Calculated properties

formula & space group & system & theory & remark & result \\
\hline
LaIr3Rh2 & Cmmm & - & optPBE-vdW & - & DOS near E$_F$ (about ±0.4 eV) 1.205 states/eV per atom \\
Mg2Zn4S3Se3 & Cm & neutral S vacancy (site 1 of 3), 24-atom cell, from the pure elements & DFT-r2SCAN & doubtful: it includes the strain energy of another functional's geometry & ΔE$_f$ 4.21 eV \\
SrPdZnGa & R3m & neutral Pd-on-Ga antisite, 32-atom cell & DFT-PBEsol & - & DOS near E$_F$ (about ±0.4 eV) 0.474 states/eV per atom \\
rhombohedral AlF$_3$ & - & O atom occupying a F lattice site, 1 in 24 & mBJ & - & total spin moment m$_s$ of the cell 1 Bohr magnetons; maximum local spin moment 0.794 Bohr magnetons \\
Co2 Hf2 Ir1 & P4/mbm & - & DFT-HSE06 & doubtful: it includes the strain energy of another functional's geometry & enthalpy of formation -0.29 eV atom⁻¹ \\
ordered Cd$_{0.5}$Zn$_{0.5}$Te(1 1 0) slab & Pmc2$_1$ & 3.8 Å film & DFT-PBEsol & - & E$_{vac}$ − E$_{VBM}$ 5.39 eV \\
Co12NiPd3 & P-6m2 & - & PBEsol+DMFT & - & theoretical band gap 0.00 eV \\
Cd5ZnS4Se2 & Pmm2 & Al substituting for Cd (next to 2 S and 2 Se), 1 in 20 & SevenNet-l3i5 (machine-learned potential) & - & substitution energy E$_{sub}$ -0.93 eV \\
KDP-type H$_6$AsNO$_4$ & - & C atom occupying a N lattice site, 1 in 4 & DFT-PBEsol & - & total spin moment m$_s$ of the cell 1 Bohr magnetons \\
C1 Cr2 Sc2 Si2(1 0 0) slab & C2/m & 4.2 Å film & r²SCAN+SOC & doubtful: it includes the strain energy of another functional's geometry & surface energy 2.29 J/m^2 \\
Ge1 O4 Ti1 & Pmmm & - & DFT-HSE06 & - & D$_{calc}$ 5.193 g cm⁻³; average nearest-neighbour interatomic distance 1.904 Å; lattice parameter along the a axis 2.897 Å; b lattice parameter 6.381 Å; c-axis lattice parameter 6.382 Å; mean nearest-neighbour (NN) distance of titanium for a coordination number of 6 1.935 Å \\
NiAl2O4 & Fd-3m & - & DFT-PBEsol & - & bulk modulus B$_0$ 205 GPa \\